DFT results

LDA gives TaNiSi₄ (R-3m, rhombohedral) a volume of 14.3 Å³/atom. r2SCAN+D3(BJ) predicts that Sb₄S₅ (P2₁, monoclinic) has a lowest optical phonon at the zone centre (negative if imaginary) of 24.41 cm⁻¹. LDA gives CaMg₂Bi₂ (P-3m1, trigonal) ((0001)-plane biaxial strain: +1.5%) a computed band gap of 0.45 eV. PET-OMAD-S (machine-learned potential) predicts that RhNi (P4/mmm, tetragonal) has a volume of 12.0 Å³/atom. PBEsol predicts that TiNiZnIn (F-43m) has an elastic constant C44 of 69.82 GPa, a Drude plasma energy (mean over directions) of 4.141 eV, a resistivity times mean free path, ρλ (mean over directions) of 12.70 10⁻¹⁶ Ω m², a Poisson's ratio (Hill average) of 0.367, a longitudinal speed of sound in a polycrystal of 4.839 km/s and a transverse speed of sound in a polycrystal of 2.221 km/s. r²SCAN gives Zn₆S₂TeSe₃ (P1, triclinic) a computed smallest direct gap of 1.901 eV. rev-vdW-DF2 predicts that CaLiAl (P-62m, hexagonal) (fixed CaMgAl cell) (remark: doubtful) has a density of states within about 0.2 eV of the Fermi level of 0.984 states/eV per atom. RPA@r2SCAN gives NbV2SiC4 (P3m1) a formation energy of 0.12 eV/atom. LDA predicts that Li2Cd2PAs (R3m) has a volume of 18.8 Å³/atom. vdW-DF3-opt2 predicts that AgZn₂GaS₄ (I-42m, tetragonal) has a volume of 20.5 Å³/atom. SCAN+rVV10 predicts that HfSi4C5 (P3m1) has a volume of 11.3 Å³/atom. HSE06 gives TaRuRhNi (Pmmm, orthorhombic) (remark: doubtful: it includes the strain energy of another functional's geometry) a formation energy of -0.47 eV/atom. r2SCAN-L predicts that V₃Mo₃Au₂ (R32, rhombohedral) (remark: doubtful) has a density of states within about 0.2 eV of the Fermi level of 1.031 states/eV per atom. r²SCAN gives AlGa3P2Sb2 (Pm) a volume of 24.4 Å³/atom. PBEsol gives Ca₂PdPt₃ (R-3m, rhombohedral) a volume of 18.3 Å³/atom. HSEsol predicts that NiRuAl2 (I-4m2) (remark: without LO-TO splitting) has a highest zone-center phonon of 391 cm-1. PET-MAD-S 1.6 (machine-learned potential) predicts that Hf₄Al₂CF (P-3m1, trigonal) has a volume of 16.6 Å³/atom. HSE06 gives HgSnSe (Cmme, orthorhombic) a density of states within about 0.2 eV of the Fermi level of 0.092 states/eV per atom. r²SCAN predicts that SrPtCu4 (P-6m2) has a computed band gap of 0.00 eV. MACE-MPA-0 (machine-learned potential) gives Sr2Li2CoO2S2 (I4/mmm) (+1.5% uniaxial strain along [001]) (remark: doubtful: it relaxed to a cell whose proportions differ from the given one's by over 8%) a lowest optical phonon at the zone centre (negative if imaginary) of 75.28 cm⁻¹. HSE06 predicts that chalcopyrite cadmium tin arsenide ((110)-plane biaxial strain: +0.8%) has a computed smallest direct gap of 0.254 eV, an energy relative to the unstrained cell of 1.067 meV/atom and a mean in-plane stress, positive in tension of 0.869 GPa. When unstrained CdSnAs2 (chalcopyrite, I-42d) is measured, the band gap is 0.26 eV (0 K). rev-vdW-DF2 predicts that PdTeSe (P3m1, trigonal) has a density of states within about 0.4 eV of the Fermi level of 0.469 states/eV per atom. PBEsol gives CdZn3Se2Te2 (Cm) (+3.6% biaxial strain in the (001) plane) a lowest optical phonon at the zone centre (negative if imaginary) of 40.10 cm⁻¹. HSE06 predicts that HfSi (hafnium monosilicide) (F-43m, cubic) (remark: doubtful: it includes the strain energy of another functional's geometry) has an energy relative to the Cmcm structure of 1382 meV/atom. rev-vdW-DF2 gives Sr₂LiSi (Amm2, orthorhombic) (fixed Sr₂CuSi cell) a computed band gap of 0.00 eV. mBEEF gives CdScAsSe (R3m, rhombohedral) an electron effective mass of 0.24 m_e. PBEsol predicts that BaMgGe (P4/nmm, tetragonal) has a density of states within about 0.4 eV of the Fermi level of 0.188 states/eV per atom. HSE06 predicts that K₂MoO₂S₂ (potassium dithiomolybdate) (C2/c, monoclinic) has a formation energy of -1.57 eV/atom. optB86b-vdW gives Ba₄PN (P2/m, monoclinic) (remark: doubtful: it includes the strain energy of another functional's geometry) a formation energy of -0.68 eV/atom. RPA@r2SCAN predicts that Al₃N₂Sb (P3m1, trigonal) has a formation energy of -0.87 eV/atom. r²SCAN predicts that Mn₃Ga (Fm-3m, cubic) has a magnetic moment of 0.95 μB/atom. In experiments on Mn3Ga (cubic D0_3, Fm-3m), the saturation moment per atom is 0.133 μB (film, 300 K, on V-buffered MgO, possible atomic disorder). r²SCAN predicts that WPt (Pmma, orthorhombic) has a mean Fermi velocity of 4.257 10⁵ m/s, a shear modulus (Hill average) of 158.7 GPa, a Young's modulus (Hill average) of 409.0 GPa, a Poisson's ratio (Hill average) of 0.288, a longitudinal speed of sound in a polycrystal of 5.097 km/s and a transverse speed of sound in a polycrystal of 2.779 km/s.